{"formula": "trigonal In2AlP2Sb", "sg": "P-3m1", "xc": "PET-OMat-S (machine-learned potential)", "volume [A^3/atom]": 21.9}
{"formula": "trigonal InSiS3", "sg": "P-31m", "case": "+2% uniaxial deformation along [1-100]", "xc": "rev-vdW-DF2", "volume [A^3/atom]": 22.2}
{"formula": "MnIr4CuGe2", "sg": "P4/mmm", "xc": "DFT (r2SCAN)", "remark": "not the ground state", "volume [A^3/atom]": 13.7}
{"formula": "orthorhombic LiAgNaTaTe4", "sg": "P222", "xc": "PET-OMAD-S (machine-learned potential)", "volume [A^3/atom]": 39.0}
{"formula": "tetragonal USbS", "sg": "P4/nmm", "xc": "DFT-LDA", "volume [A^3/atom]": 21.4}
{"formula": "C2H2Cl4", "sg": "P21/c", "case": "at 1 GPa", "xc": "rVV10", "volume [A^3/atom]": 16.3}
{"formula": "tetragonal CsInSe", "sg": "P4/nmm", "xc": "hybrid DFT (HSE06)", "volume [A^3/atom]": 38.8}
{"formula": "MnNi7", "sg": "R-3m", "xc": "PET-OMat-S (machine-learned potential)", "volume [A^3/atom]": 11.0}
{"formula": "monoclinic Al3AsSb2", "sg": "Cm", "xc": "DFT (PBEsol)", "volume [A^3/atom]": 21.4}
{"formula": "Ni5GaP", "sg": "P4/mmm", "case": "+0.8% biaxial strain in the (100) plane", "xc": "DFT (PBEsol)", "volume [A^3/atom]": 11.3}
{"formula": "orthorhombic Hf3GeO", "sg": "Cmcm", "case": "-1.2% uniaxial deformation along [100]", "xc": "DFT (PBEsol)", "volume [A^3/atom]": 15.8}
{"formula": "RbLiH2Br2Cl2", "sg": "C2", "case": "C2 order with 67% unlike pairs", "xc": "hybrid DFT (HSE06)", "volume [A^3/atom]": 27.0}